compound	symmetry	system	functional	remark	A_iso(⁵⁷Fe) [MHz]	anisotropic ⁵⁷Fe hyperfine coupling constant b (A∥ = a + 2b) [MHz]
rutile TiO2	P42/mnm, no. 136	Fe substituting for Ti (FeTi), charge -1, spin 5/2, about D2h symmetry, nucleus: Fe with 6 O at 2.00 to 2.02 Å, part of the defect and with the most spin	DD-PBE0 on HSE06 geometries	transition-metal guests' couplings missed their lab check; the orbital term is left out, and may be large	-18.9	-0.08
wurtzite AlN	P63mc, no. 186	Fe substituting for Al (FeAl), charge -1, spin 2, about Cs symmetry, nucleus: Fe with 4 N at 2.02 to 2.08 Å, part of the defect and with the most spin	r2SCAN on HSE06 geometries	transition-metal guests' couplings missed their lab check; the orbital term is left out, and may be large	-10.1	5.26
wurtzite GaN	P63mc, no. 186	O–Fe complex (ON–FeGa), charge 0, spin 2, about Cs symmetry, nucleus: Fe with 3 N at 1.98 to 2.07 Å and 1 O at 2.20 Å, part of the defect and with the most spin	PBEsol on HSE06 geometries	transition-metal guests' couplings missed their lab check; the orbital term is left out, and may be large	-7.72	5.11